## Ti3Ta3C4Si2 (P3m1), +1.6% biaxial strain in the (0001) plane, other dimensions held
GGA-PBE results
calculated bandgap energy: 0.00 eV